First-principles data

harmonic transition-state theory on optB88-vdW//rev-vdW-DF2 predicts that the step TaBr* → Ta* + Br* on the Al-terminated Al3Ta(110) surface with an Al precoverage of 6.5 nm⁻² (1.4 nm² cell) (remark: the same calculation in rev-vdW-DF2 missed its lab check on clean surfaces' barriers; an adsorbed state may be short-lived; the barrier may be too high, as the path starts above the reactants' lowest state; the surface itself rearranges) has a base-10 logarithm of the per-site reverse rate constant in s⁻¹ at 300 °C and unit coverages of 10.2. r²SCAN gives interstitial P in Mo3Si (Pm-3n) (most stable site, P next to 1 Si and 3 Mo, host Si displaced off the lattice sites) a minimum P-Si distance of 1.99 Å, a minimum P-Mo distance of 2.28 Å and a P–vacancy distance (vacancy on the nearest ideal Si site) of 1.08 Å. GGA-PBEsol gives F at the (10-13)[1-210] symmetric tilt grain boundary in hcp Ru (one solute atom per 0.67 nm²) (remark: the same calculation in r2SCAN missed its lab check) an impurity segregation energy from substitutional solution in bulk ruthenium, energetically most favourable site (negative if bound) of -1.54 eV. rev-vdW-DF2 gives an ordered monolayer of the carboxylic acid C11H5F17O2 (R-COOH → RCOO* + H*, R = 1H,1H,2H,2H-perfluorodecyl, H* on a surface anion) on uncoated MgO(100) substrate (3.79 molecules per nm², 2 per cell) (remark: this kind of calculation missed its lab check) a SAM thickness (uncoated surface's top atom to molecules' top atom, H atoms excluded) of 15.5 Å. optB88-vdW//rev-vdW-DF2 gives Co(CO)2 adsorbed on Al/Co-terminated CoAl(110) precovered with 6.6 Al(CH3) per nm² (0.91 nm² cell) (remark: the same calculation in rev-vdW-DF2 missed its lab check on clean surfaces; the layer rearranges into a higher form than its reference, and a lower one may exist; an adsorbed state may be short-lived; a ligand is bound by another atom than usual) a coverage-induced change in adsorption energy from the clean surface (positive if weaker) of 0.22 eV. r²SCAN gives InAlP2 (P-4m2) with Be on 12.5% of the Al sites (1.4×10²¹ cm⁻³) (ordered alloy, periodic array of neutral dopants, at the undoped r2SCAN lattice, no spin-orbit coupling) (remark: not checked against measurements) an energy of the conduction valley at 0.21 of the way from Γ to Z relative to the band edge in the undoped host of 0.133 eV, a Δ(E_valley − E_CBM) on doping for the conduction valley at fraction 0.21 from Γ toward Z of -0.023 eV, a height of the R conduction valley above the conduction band minimum, undoped host of 0.264 eV and a doping-induced change in the R conduction-valley energy relative to the CBM of -0.064 eV. PBEsol on r2SCAN geometries predicts that a silver dopant on a silicon site in IrSi (Pnma, orthorhombic) (rich limits set by the pure elements or spontaneous vacancies, ignoring other compounds) (remark: not checked against measurements) has a defect formation energy of dissolved Ag, Ir-rich chemical potentials, bulk Ag reference of 2.04 eV and a defect formation energy of dissolved Ag, Si-rich chemical potentials, bulk Ag reference of 3.49 eV. harmonic transition-state theory on RPBE//rev-vdW-DF2 predicts that the surface step Cu(acac)2* → Cu(acac)* + acac* on a θ-CuAl2(001) slab with Al termination carrying 3.8 preadsorbed CH3 per nm² (1.83 nm² cell, acac: acetylacetonate) (remark: the surface itself rearranges; the search may have missed a lower arrangement of the layer; may be too fast, as any rise to the separated fragments isn't counted) has a log10 γ (reaction probability per gas-phase collision with the surface, no blocking by the layer, 300 °C) of -1.3. DD-PBE0 on r2SCAN geometries gives an added Rh atom in a-ZrSiO4 (charge 0, mean over cells) (remark: not checked against measurements; a learned potential made the glass) an overall barrier to travel 10 Å from the most stable position of 1.40 eV. LAK on r2SCAN geometries gives the 60 In atoms in amorphous oxide of In and Zn in the atomic ratio 5:1 (defect-free, quenched sample 7) (remark: such values missed their lab check, which had only other elements; a learned potential made the glass) an absolute indium-115 quadrupolar coupling C_Q averaged over all indium atoms of 199 MHz, an average magnitude of C_Q(¹¹⁵In) for the 30 In atoms bonded to 5 O of 202 MHz and an average magnitude of C_Q(¹¹⁵In) for the 28 In atoms bonded to 6 O of 190 MHz. LAK on r2SCAN geometries gives In2O3 in the Ia-3 structure with 3.12% substitution of In by As (9.5×10²⁰ cm⁻³) (periodic array of neutral dopants, site beside 6 O, at the undoped r2SCAN lattice, site symmetry 1, no spin-orbit coupling) (remark: not checked against measurements; another form is close in energy, and other methods may prefer it) a doped-to-undoped conduction band velocity ratio at the filling level for one electron per dopant, corrected for supercell band folding of 0.93, a spectral weight of the unfolded conduction band at the level corresponding to one electron per dopant of 86 %, a projection of the conduction band onto As atoms at the Fermi energy for one electron per dopant atom of 1.8 % and a contribution of the replaced host atom to the conduction band before doping, at the Fermi level for one electron per dopant of 1.7 %. DD-r2SCAN predicts that interstitial F next to interstitial H in wurtzite GaN (P63mc) (net spin 0 μB at charge +2 and 1 μB at charge +1) (remark: the same atoms are lower as another defect; it has rearranged away from the named sites; one vibration describes it poorly; such barriers missed their lab check, and real ones can be far lower) has a classical barrier for hole capture at charge state +1 (configuration-coordinate diagram) of 0.62 eV. optB88-vdW//rev-vdW-DF2 gives the splitting of surface-bound CH3CH(CH3)OH into surface-bound CH3CH(CH3)O and H on the molybdenum (110) surface already carrying 2.3 cyclopentadienyl ligands per square nanometer (1.75 nm² cell) (remark: the same calculation in rev-vdW-DF2 missed its lab check on clean surfaces' barriers) an activation energy (Ea) relative to the adsorbed reactant state of 0.23 eV. DD-PBE0 on HSE06 geometries predicts that a vanadium dopant on a titanium site in rutile (O2Ti) (charge 0, spin 1/2, about C2v symmetry, nucleus: Ti with 6 O at 1.90 to 2.01 Å, 2.92 Å from the atom with the most spin, mean of 2 alike) (remark: not checked against measurements; its structure isn't quite that of the measured centre) has a ⁴⁷Ti QCC of -18.9 MHz. DD-PBE0 on HSE06 geometries predicts that an aluminum dopant on a zirconium site neighboring a fluorine dopant on an oxygen site in HfO4Zr (Pc, monoclinic) (polar orthorhombic phase, Hf and Zr in alternate (001) planes, charge -1, spin 1/2, on the O site with 1 Hf and 2 Zr at a mean 2.11 Å, about C1 symmetry, nucleus: F with 1 Al at 1.93 Å, 1 Hf at 2.42 Å and 1 Zr at 2.47 Å, part of the defect, 2.47 Å from the atom with the most spin) has a ¹⁹F isotropic hyperfine interaction A_iso of 152 MHz, an axial component b of the fluorine-19 hyperfine interaction (A∥ = a_iso + 2b) of 22.0 MHz and a Voronoi spin population of the atom of 0.052 electrons. RPBE on r2SCAN geometries gives an added Pd atom in a-Ru50Zr50 (relaxed from the largest voids, mean over sites) (remark: the same calculation in r2SCAN missed its lab check; a learned potential made the glass; single hops understate the barrier to diffusion) a lowest barrier for a single hop of 1.04 eV. HSE predicts that a Si vacancy containing 3 H atoms close to the interface between Si2N2O and the underlying Si(001) (3.5 Å into the Si from interface 1) (remark: one site in one model; a broken-symmetry spin state; an unsure charge correction; not checked against measurements) has a binding energy (positive if bound) relative to 3 separate atoms of interstitial H 8.4 Å into the Si (Fermi level at the VBM of Si) of 6.89 eV and a binding energy (positive if bound) relative to 3 separate atoms of interstitial H 8.4 Å into the Si (Fermi level at mid-gap of Si) of 7.89 eV. HSE predicts that O on N's site with added H near the interface of Al2O3 on GaN(0001) (0.9 Å into the GaN from interface 1, the Ga face, (0001), of GaN against Al2O3) (remark: one site in one model; not checked against measurements) has a passivation reaction energy relative to H2 molecules, with the Fermi level at GaN midgap (negative if exothermic) of -0.01 eV. HSE predicts that a niobium dopant on a zirconium site neighboring a strontium dopant on a zirconium site in baddeleyite (O2Zr) (charge -2, spin 1/2, about C1 symmetry, nucleus: O with 1 Nb at 1.94 Å, 1 Zr at 1.99 Å and 1 Sr at 2.29 Å, 1.94 Å from the atom with the most spin) has a smallest-magnitude principal value of the ¹⁷O hyperfine tensor of -1.34 MHz, a ¹⁷O HFC principal value Aii (second largest in magnitude) of 3.49 MHz, an oxygen-17 hyperfine interaction tensor eigenvalue farthest from zero of 5.36 MHz and a core correction A1c to the ¹⁷O Fermi-contact hyperfine coupling of -0.99 MHz. LC-ωPBE-D3(BJ)/SMD//B3LYP-D4 predicts that aqueous Si-Cl bond breaking on post-halogen-etch Si (Si(SiH3)3-Cl cluster) with NH3 as the attacking species (3 further explicit waters, etchant at 1 mol/L, associative path) (remark: this method missed its lab check; no saddle was found, so a constrained structure stands in for it) has a G(TS2) − G(separated reactants) for the Si–Cl bond-breaking step at 25 °C of 40.3 kJ/mol. rev-vdW-DF2 predicts that dissociation of adsorbed cyclo[CH2CH2CH2CHCH] into cyclo[CH2CH2CHCHCH]* and H* on Pt(111) (remark: not checked against measurements) has a reaction energy at infinite separation of the adsorbed species of -0.18 eV. r2SCAN-D4/SMD//B3LYP-D4 gives the aqueous cleavage of the Ge-Ge bond of Ge(OGeH3)2(GeH3)-GeH3 (a cluster model of germanium under its native oxide) by water (3 further explicit waters, in pure water, associative path) (remark: this method missed its lab check) a reactant-complex free energy at 25 °C, referenced to the free reactants of 11.8 kJ/mol, a ΔG of the first intermediate (adduct) vs. separated reactants at 25 °C of 86.0 kJ/mol, a free energy of the Ge–Ge cleavage transition state TS2 at 25 °C relative to the reactants at infinite separation of 126.0 kJ/mol, a Gibbs free energy of the second intermediate (bond cleaved, new group on the central atom) relative to the separated reactants at 25 °C of 113.5 kJ/mol and a G_rel of the product complex (25 °C, reference: infinitely separated reactants) of 0.4 kJ/mol. r2SCAN+rVV10 with PBEsol's Born charges and ε∞ predicts that (Zn, Ta) co-doped SrZrO3 perovskite (1 Zn and 2 Ta on Zr sites per 8 f.u.) (lowest arrangement found, stress-free, space group P-1, pseudocubic axes a ≤ b ≤ c, single domain at 0 K and fixed strain) (remark: this method missed its lab check) has a static relative permittivity εr (lowest principal value) of 33.8, an intermediate principal component of the diagonalized static dielectric tensor of 35.7 and a largest principal zero-frequency dielectric constant of 46.8. r²SCAN gives an O atom (bonded to 3 In and 1 Zn; 3.15 Å from the defect) at interstitial H (charge -1; as a hydroxyl; nearest metals Zn at 2.3 Å, In at 2.6 Å, In at 2.6 Å, Zn at 2.9 Å and In at 3.0 Å) in amorphous 4:1:1 indium-gallium-zinc oxide (remark: not checked against measurements; a learned potential made the glass; it may ionize in a larger cell; metals trap two of the electrons, and in HSE06 such forms are almost never as stable as charge +1; without the cell's charged background, about 0.2 eV higher per unit of positive charge; with the core hole its sign may differ) an O 1s XPS binding energy shift (initial-state approximation) referenced to the mean of all O sites in the defect-free film of 0.56 eV and an O 1s BE shift (initial state only, same atom, defective minus pristine) of -0.01 eV.